HSE run on α-quartz SiO₂, Sn on the Si site next to Zr on the Si site (Sn_Si–Zr_Si), in its lowest form at each charge (remark: not checked against measurements) finished: ΔV_rel (q = +1, EF = EV) = 11.7 Å^3, Ω_rel for q = +1 with EF at the conduction-band minimum = 28.5 Å^3
r²SCAN run on rhombohedral LaAlO₃ [R3̄c], Si on the Al site next to the O vacancy (Si_Al–V_O), in its lowest form at each charge (remark: rough, as the host's stress is far from linear; the pair may not be bound; not checked against measurements) finished: ΔV_rel (q = +2, EF = EV) = -3.2 Å^3, Ω_rel for q = +2 with EF at the conduction-band minimum = -5.1 Å^3
HSE run on Ge-I, B at a substitutional site next to S at a substitutional site (B_Ge–S_Ge), in its lowest form at each charge finished: ΔV_rel (q = +1, EF = EV) = -14.0 Å^3, Ω_rel for q = +1 with EF at the conduction-band minimum = -5.9 Å^3, sensitivity of the defect formation energy to biaxial tensile strain in the (001) plane, charge state +1, electron chemical potential at the VBM = 82 meV/%, rate of change of the formation energy with uniaxial-stress tensile strain along [110], q = +1, Fermi energy at the valence band edge, lowest value over orientations = 1 meV/%, maximum strain derivative of the defect formation energy over orientations, uniaxial tension along [110], charge state +1, Fermi level at the VBM = 80 meV/%
HSE run on monoclinic Ga₂O₃, In on the Ga site next to an O interstitial (In_Ga–Oᵢ), in its lowest form at each charge (remark: the pair may not be bound; not checked against measurements) finished: Ω_rel at q = 0 = 15.6 Å^3, biaxial strain coefficient of the formation energy, (001) plane, tensile strain positive, charge state q = 0 = -216 meV/%, slope of defect formation energy vs. axial tensile strain, uniaxial stress in the [100] direction, q = 0 = -19 meV/%
HSE run on cubic GaAs, N on the As site next to the Ga vacancy (N_As–V_Ga), in its lowest form at each charge (remark: the spin is unsure) finished: ΔV_rel (q = -1, EF = EV) = -30.5 Å^3, Ω_rel for q = -1 with EF at the conduction-band minimum = -49.4 Å^3, sensitivity of the defect formation energy to biaxial tensile strain in the (001) plane, charge state -1, electron chemical potential at the VBM = 158 meV/%, rate of change of the formation energy with uniaxial-stress tensile strain along [110], q = -1, Fermi energy at the valence band edge, lowest value over orientations = 25 meV/%, maximum strain derivative of the defect formation energy over orientations, uniaxial tension along [110], charge state -1, Fermi level at the VBM = 130 meV/%
HSE run on 2H-AlN, Ge on the Al site next to Zr on the Al site (Ge_Al–Zr_Al), in its lowest form at each charge (remark: not checked against measurements) finished: ΔV_rel (q = -1, EF = EV) = 16.1 Å^3, Ω_rel for q = -1 with EF at the conduction-band minimum = 9.1 Å^3, sensitivity of the defect formation energy to biaxial tensile strain in the (001) plane, charge state -1, electron chemical potential at the VBM = -403 meV/%, rate of change of the formation energy with uniaxial-stress tensile strain along [100], q = -1, Fermi energy at the valence band edge, lowest value over orientations = -145 meV/%, maximum strain derivative of the defect formation energy over orientations, uniaxial tension along [100], charge state -1, Fermi level at the VBM = -142 meV/%
r²SCAN run on Ru₂Al₃ [I4/mmm], migration of the S interstitial, at the highest saddle for diffusion within the (001) plane, S next to 3 Al and 2 Ru, host Al displaced off the lattice sites (remark: rough, from a coarse k-mesh) finished: relaxation volume ΔV_rel = 22.4 Å^3
HSE run on rutile GeO₂ [P4₂/mnm], Hg on the Ge site (Hg_Ge), in its lowest form at each charge (remark: not checked against measurements) finished: ΔV_rel (q = -1, EF = EV) = 16.5 Å^3, Ω_rel for q = -1 with EF at the conduction-band minimum = 8.0 Å^3
HSE run on rock salt MgO, B on the Mg site next to Ti on the Mg site (B_Mg–Ti_Mg), in its lowest form at each charge (remark: not checked against measurements) finished: ΔV_rel (q = +1, EF = EV) = 6.8 Å^3, Ω_rel for q = +1 with EF at the conduction-band minimum = 17.1 Å^3
DD-r2SCAN run on monoclinic ZrO2 [P21/c], La on Zr's site next to Nb on Zr's site, in its lowest form at each charge (remark: the pair may not be bound; not checked against measurements) finished: ΔV_rel (q = -2, EF = EV) = 16.6 Å^3, Ω_rel for q = -2 with EF at the conduction-band minimum = 16.0 Å^3
HSE run on 4H-SiC, B on the Si site next to a C interstitial (B_Si–Cᵢ), in its lowest form at each charge (remark: not checked against measurements) finished: ΔV_rel (q = +1, EF = EV) = 2.0 Å^3, Ω_rel for q = +1 with EF at the conduction-band minimum = 2.4 Å^3, sensitivity of the defect formation energy to biaxial tensile strain in the (001) plane, charge state +1, electron chemical potential at the VBM = -121 meV/%, rate of change of the formation energy with uniaxial-stress tensile strain along [100], q = +1, Fermi energy at the valence band edge, lowest value over orientations = -110 meV/%, maximum strain derivative of the defect formation energy over orientations, uniaxial tension along [100], charge state +1, Fermi level at the VBM = 77 meV/%
DD-r2SCAN run on zinc blende ZnSe [F4̄3m], Ag on the Zn site (Ag_Zn), in its lowest form at each charge (remark: not checked against measurements) finished: Ω_rel at q = 0 = 6.6 Å^3, biaxial strain coefficient of the defect formation energy ((001) plane, tensile positive), lowest value over all orientations, charge state 0 = -75 meV/%, (dE_f/dε_∥)_max over orientations, (001) biaxial strain, tension positive, q = 0 = 3 meV/%, strain derivative of the defect formation energy for uniaxial stress along [110] (tensile strain positive), charge state 0, minimum over defect orientations = -38 meV/%, rate of change of the formation energy with uniaxial-stress tensile strain along [110], q = 0, highest value over orientations = 2 meV/%